Simulation summary

formula, space group, system, method, remark, result
a free-standing (211) film of 4 cation layers cut from antipolar orthorhombic (Pbca) HfO2, -, "indexed on a 10.0 × 5.2 × 5.0 Å cell, bare", r2SCAN+rVV10, not checked against measurements, ECoN in cation layer 1 from the surface (mean of both sides) 5.7; ECoN in cation layer 2 from the surface (mean of both sides) 6.9
gas-phase dissociation tBuOH⁺ → CH3C(CH2)(CH3)OH + H⁺, -, parent molecule: tert-butanol, ωB97M-V//ωB97X-D3(BJ), not checked against measurements, energy of dissociation at 0 K 8.20 eV
CH₂CO(ads) → CHCO(ads) + H(ads) on the Co(0001) surface, -, -, rev-vdW-DF2, -, "C-H bond length in the transition state (breaking bond) 1.39 angstrom; magnitude of the imaginary frequency at the transition state in the rigid-slab approximation 570 1/cm; q_ads(TS), net Bader charge -0.87 e; ZPE correction to the forward barrier -0.15 eV"
α-Al₂O₃, "R3̄c, rhombohedral", "Si atom occupying an Al lattice site next to a H interstitial, charge 0, C1 symmetry, local vibrational mode: the 2nd highest of 3, a bend or wag of H across its bond to Si", PBEsol at r2SCAN's lattice, the structure may be metastable in r2SCAN, harmonic frequency 1186 1/cm
"a single Rh adatom at a B step (with a triangular microfacet), with Ni in every second site of its edge, of Rh(111)", -, -, transition-state theory on r2SCAN+rVV10 with PBEsol's prefactor, "this method missed its lab check on barriers; functionals disagree on its spin; the slab's magnetism may be an artefact; the added element's arrangement is assumed; the prefactor is assumed, and may be tenfold off", step-edge exchange rate per path for adatom descent at 25 °C 5.2e+10 s⁻¹; step-edge exchange rate per path for adatom descent at 100 °C 1.1e+11 s⁻¹
clean TiN(100), -, "reaction WF6 → WF6* (between the inhibitors) at a full inhibitor layer of butanethiol (bound by BuSH → C4H9S* + ½ H2; 5.6 per nm²), less one molecule per cell,, in-plane cell area 1.78 nm²", r2SCAN+rVV10, "not checked against measurements; the inhibitors move aside, over an unknown barrier; the reference layer relaxed to a lower form; the top may be a constrained point on the way into the layer", energy of the transition state with respect to the separated reactants -0.49 eV; ΔE‡ (from the adsorbed state) 0.13 eV
normal-density amorphous SiO₂ generated by bond switching, -, "one CH4 molecule, static geometry at the minimum-energy site of one simulation cell, centre 3.07 Å from the closest atom of the guest-free glass, closest contact H···O = 2.56 Å", r2SCAN+rVV10, the glass is a bond-switching model, 13th highest harmonic frequency of the guest (host atoms fixed) 150 1/cm; 14th highest harmonic frequency of the guest (host atoms fixed) 110 1/cm; 15th highest harmonic frequency of the guest (host atoms fixed) 90 1/cm
atomic Cl adsorbed on Si-terminated ZrSi2(021) (axes c < a < b), -, -, rev-vdW-DF2, -, "shortest Cl-Si distance (adsorbate Cl, surface Si) 2.20 angstrom; shortest Cl-Zr distance (adsorbate Cl, surface Zr) 2.68 angstrom"
elementary step *CH₂ → *CH + *H on the Ni/Si-terminated (010) facet of NiSi in the cell setting with b < a < c, -, -, harmonic transition-state theory on rev-vdW-DF2, this method missed its lab check on barriers, "log10 k_f(200 °C) in s⁻¹ 5.4; log10 k_f(300 °C) in s⁻¹ 6.8; log10 k_f(400 °C) in s⁻¹ 7.7; log10 k_b (s⁻¹ per site, unit coverages) at 300 °C 7.7"
diamond cubic Si, Fd-3m, "Ge on Si's site next to interstitial Cr, charge +1, spin 5/2, about C2v symmetry", PBEsol on HSE06 geometries, -, combined contribution of all chromium atoms to the net spin magnetisation 3.32 electrons; combined contribution of all germanium atoms to the net spin magnetisation 0.06 electrons; combined contribution of all silicon atoms to the net spin magnetisation 1.62 electrons
clean (111) surface of iridium, -, "S atom (bonded to C) of intact adsorbed COS, surface coverage 0.98 nm⁻²", PBEsol ΔSCF on r2SCAN+rVV10 geometries, "its lab check passed, but had no case like this; at best metastable, as a reacted form is lower", "E_B(S 2p3/2) (E_F = 0, calibrated to one experimental line) 162.00 eV"
gas-phase reaction HfCpCl3 + SiH(OSiH3)3 → HfHCl3 + Si(OSiH3)3(cyclo[CHCHCHCHCH]), -, second reactant: a molecular model of a hydride; surface modeled: silica, ωB97X-D3(BJ), -, r(Hf–H) for the bond formed in the first product 1.83 angstrom; Mayer bond order of the first product's new hafnium–hydrogen bond 0.98; net atomic charge of Hf in the first product by Hirshfeld partitioning 0.66 e; d(Si–C) of the new bond in the second product 1.87 angstrom; Si–C Mayer bond order in the second product (new bond) 0.98; reaction-site Si charge in product 2 (Hirshfeld partitioning) 0.56 e
clean cubic TaN(100) in a distorted geometry, -, "Cl atom (bonded to Mo, and to Ta of the surface; one of 2 alike) of intact adsorbed MoO2Cl2, surface coverage 0.65 nm⁻²", PBEsol ΔSCF on r2SCAN+rVV10 geometries, "not checked against measurements; the thin slab distorts; the surface is metastable, as it has a lower form; the slab is probably too thin, so it may be 0.4 eV off", "BE(Cl 2p3/2) + Φ(adsorbate-free surface) − BE(Cl 2p3/2, Cl bonded to Mo in MoO₂Cl₂ gas) -3.85 eV"
amorphous Si3N4 with 4.3 NH2 and 4.3 NH per nm², -, "reaction N-H* + Ru(cymene)(chd) → N-Ru(cymene)(chd·H)* (Ru(cymene)(chd) = (1,3-cyclohexadiene)(p-cymene)ruthenium) at a full inhibitor layer of acetic acid (bound by AcOH + NH2* → C2H3O2* + NH3; 4.3 per nm²), less one molecule per cell,, 1.16 nm² cell, gas at 10 Pa", transition-state theory on HSE06-D3(BJ)//r2SCAN+rVV10, "not checked against measurements; a spectator ligand has slipped on or left its metal; an unconfirmed saddle; its edge-sharing tetrahedra may be unusually reactive; one patch of a glass that a learned potential made; the product can fall back, so it assumes a further step that takes 1 s; the slab has a lower form; with estimated vibrations", "log10 of the net turnover frequency in s⁻¹ at 150 °C, neglecting competing reactions -20.2; log10 of the net turnover frequency in s⁻¹ at 250 °C, neglecting competing reactions -19.2; log10 of the net turnover frequency in s⁻¹ at 350 °C, neglecting competing reactions -18.5"
amorphous InGaZnO4 (cooled at 270 K/ps), -, "O atom (of a hydroxyl; neighbours Ga at 2.01 Å (which has 4 O), Zn at 2.09 Å (5 O), In at 2.23 Å (5 O); H at 0.975 Å; 0.98 Å from the defect) at an O vacancy holding two H (charge +2; as one H on metal and a hydroxyl; the missing O was bonded to 2 In, 1 Ga and 1 Zn; nearest metals Ga at 1.7 Å, Zn at 2.2 Å, In at 2.3 Å, In at 2.3 Å and In at 3.7 Å)", HSE06 on r2SCAN geometries, such values missed their lab check; a learned potential made the glass, ¹⁷O NMR quadrupolar coupling parameter C_Q -5.87 MHz; η (EFG) 0.49
bare Mo(110), -, "reaction Mo(MeCp)(CO)2(NO) → O* + C8H7MoNO2* (Mo(MeCp)(CO)2(NO) = dicarbonyl(methylcyclopentadienyl)(nitrosyl)molybdenum), 1.12 nm² cell, gas at 10 Pa", transition-state theory on r2SCAN+rVV10, this method missed its lab check on sticking probabilities, "lg(k_rev/s⁻¹), T = 250 °C -24.5; decadic logarithm of the reaction probability per incident molecule at 250 °C 0.0"
InF₃(011̄2), -, "reaction In* + F* + Sn(acac)2(g) → In(acac)* + SnF(acac)(g) at a top In atom (originally bonded to 6 F), 1.17 nm² slab cell", rev-vdW-DF2//r2SCAN+rVV10, not checked against measurements, ΔE_rxn for the ligand-uptake step -0.58 eV
InAl7N8, Cm, "S on N's site, an ordered alloy, on the 2a site with 4 Al neighbours at a mean 1.94 Å", r2SCAN meta-GGA, this charge state isn't settled, "shortest S–Al bond length, q = 0 2.25 angstrom; magnitude of the S displacement from its lattice site for defect charge 0 0.13 angstrom"
gaseous ZrCl3(Me-amd)⁻, -, "doublet, anion of: trichloro(N,N'-dimethylacetamidinato)zirconium", ωB97X-D3(BJ), -, "max. Hirshfeld spin on any one Cl atom 0.05; Hirshfeld spin population on the N,N'-dimethylacetamidinato ligand 0.12"
Si–C bond cleavage in the SiC or SiCO cluster model Si(OH)₃-CH(SiH₃)₂ by HF in aqueous solution, -, "3 extra explicit H2O, [etchant] = 1 M, associative pathway", ωB97M-V/C-PCM//B3LYP-D4, this method missed its lab check, Gibbs free energy barrier at 25 °C (largest rise from the reactants or any preceding minimum) 145.3 kJ mol⁻¹; decadic logarithm of the Eyring–Polanyi rate per bond in s⁻¹ at 25 °C with etchant at 1 mol dm⁻³ -12.7
gaseous CMe, -, name: methylcarbon, ωB97M-V//ωB97X-D3(BJ), -, ground-state 2S + 1 value 2
"Sr₃Ti₂O₇:Al,Nb (RP structure, 1 Al_Ti and 1 Nb_Ti per 2 f.u.)", -, "lowest arrangement found, stress-free, space group Amm2", r2SCAN+rVV10, not checked against measurements, O character of the VBM 0.97; Ti-projected weight of the conduction band edge 0.95
Pd/Si-terminated Fe2P-type Pd2Si(0001) with one adsorbed O atom per cell, -, "cut with its top layer 1.75 Å above the next (Pd/Si) layer, termination variant 1, 145 Å² surface cell", r2SCAN + Boltzmann transport, this method missed its lab check on pure metals, "complement of the specularity parameter, 1 - p (0 for specular scattering) 0.312; surface-scattering contribution to the resistivity–thickness product per surface, thick-film limit 15.54 μΩ cm nm; σ_d (diffuse scattering, per defect) 36.3 Å²; excess ρ·t over the clean surface for a normalized defect density of 1 nm⁻² 18.13 μΩ cm nm"
Ga substituting for one Ru atom at a depth of 0.2 Å in Ru/Si-terminated RuSi(110) (CsCl structure), -, -, RPBE on rescaled rev-vdW-DF2 geometries, the same calculation in rev-vdW-DF2 missed its lab check on pure metals, "Ga-on-Ru defect formation energy E_f (chemical potentials: gas-phase GaH₃ − 3/2 H₂ for Ga, elemental solid for Ru) -0.01 eV; segregation energy ΔE_seg referenced to a like site 4.2 Å beneath the surface (negative values favour this site) -2.04 eV"
CCHCHCHCHC* on Si-terminated TiSi(210) (cell axes b < c < a), -, -, rev-vdW-DF2, this method missed its lab check, formation energy relative to CH₄(g) and H₂(g) 6.62 eV
bare Ru(0001), -, "reaction Hf(NO3)4 → HfN4O11* + O* (in which further bonds part too), 1.01 nm² cell", r2SCAN+rVV10, not checked against measurements; other bonds change too, energy change of reaction from isolated reactants to adsorbed products -7.15 eV
the gas-phase ion-pair formation e⁻ + SiH3Et → SiH2Et⁺ + H⁻ + e⁻, -, -, r2SCAN-D4//ωB97X-D3(BJ), not checked against measurements, thermodynamic threshold (T = 0 K) 10.23 eV
gas-phase dipolar dissociation e⁻ + Mo(C₂H₄)(CO)₃ → Mo(C₂H₄)(CO)₂⁻ + CO⁺ + e⁻, -, -, PBE0-D3(BJ)//ωB97X-D3(BJ), not checked against measurements, thermodynamic threshold (T = 0 K) 14.96 eV
a-Nb₂O₅, -, "one Ar atom, guest in the most stable position of one cell, its centre 2.89 Å from the nearest atom of the empty glass, nearest guest–host pair Ar–O at 2.95 Å", PBE0-D3(BJ) on r2SCAN+rVV10 geometries, not checked against measurements; a learned potential made the glass, "insertion energy (from the gas phase, negative when bound) -0.11 eV"
one S atom on free-standing graphene with a six-atom hole (one ring) whose 6 rim atoms are replaced by O, -, at the transition state for passing through, r2SCAN+rVV10, within the noise, "harmonic wavenumber of the guest with the sheet held still (3rd highest mode, negative if imaginary) -52 cm-1"
product-side complex on the gas-phase ligand-exchange pathway from MoO₂Cl₂ + Al(CH₃)₃ to MoO₂(CH₃)Cl + Al(CH₃)₂Cl, -, S = 0, r2SCAN-D4//ωB97X-D3(BJ), not checked against measurements, relative enthalpy ΔH at 298 K (isolated reactants taken as zero) -145.2 kJ mol⁻¹
gas-phase dissociation TaEtCl → TaCl + C2H5, -, -, CCSD(T)//ωB97X-D3(BJ), not checked against measurements; a ground state's spin is unsure; spin-contaminated, bond dissociation energy D_0 3.14 eV